DFT results

Formula  Space group  Case  Functional  Average displacement of first-nearest-neighbor atoms away from the defect site [angstrom]  Maximum displacement of a host atom from its unrelaxed position [angstrom]
K2Sb2ZrS6  P-3, No. 147  neutral Sb vacancy, 33-atom cell  DFT (PBEsol)  0.272  0.543
NiN2O6  Pa-3, No. 205  neutral Ni vacancy, 36-atom cell  DFT (PBE)  0.158  0.191
ordered Cd0.75Zn0.25S  P-43m, No. 215  neutral Cd vacancy, 32-atom cell  r2SCAN meta-GGA  -0.110  0.137
alpha-Al2O3  R-3c, No. 167  neutral Al vacancy, 40-atom cell  DFT (PBE)  0.163  0.226
Ga6Al2P7As  P3m1  neutral P-on-Ga antisite (site 2 of 6), 48-atom cell  r2SCAN meta-GGA  0.047  0.051
RuNiSi  Pm  neutral Si-on-Ru antisite (site 1 of 4), 24-atom cell  DFT (PBEsol)  -0.014  0.347
Zr8CN7  P-1, No. 2  neutral Zr vacancy (site 4 of 4), 32-atom cell  DFT (PBE)  0.104  0.113
spinel ZnIn2O4  Fd-3m, No. 227  neutral Zn vacancy, 28-atom cell  DFT (PBEsol)  0.158  0.158
Li4Mg2PbSn  R-3m  neutral Sn vacancy, 32-atom cell  DFT (PBE)  -0.044  0.117
ordered AlAs0.25Sb0.75  Cm, No. 8  neutral Al vacancy (site 4 of 4), 32-atom cell  DFT (PBEsol)  -0.380  0.417
CdHfO3  R3c, No. 161  neutral Hf vacancy, 70-atom cell  DFT (PBEsol)  0.165  0.805
Sn2GeSi  P3m1  neutral Sn vacancy (next to 1 Ge and 3 Si), 32-atom cell  DFT-LDA  -0.416  0.481